Simulation summary

[MACE-MPA-0 (machine-learned potential)] Al2InGa5As7Sb in Pm, #6, +1% [001] uniaxial strain: energy relative to the unstrained structure = 0.719 meV per atom, uniaxial normal stress (compression negative) = 0.918 GPa
[PET-MAD-S 1.6 (machine-learned potential)] KLiCrO4 in I-4, #82, (001)-plane biaxial strain: -1%: energy relative to the unstrained structure = 0.363 meV per atom, average in-plane stress (tensile positive) = -0.335 GPa
[rigid-ion Morse (force field)] Ni2SiO4 in Fd-3m, #227, (001)-plane biaxial strain: +1%: energy relative to the unstrained structure = 2.003 meV per atom, average in-plane stress (tensile positive) = 3.317 GPa
[GFN1-xTB (tight binding)] ordered Sn0.5625Si0.4375 in P3m1, #156, (0001)-plane biaxial strain: -1.5%: energy relative to the unstrained structure = 3.288 meV per atom, average in-plane stress (tensile positive) = -1.038 GPa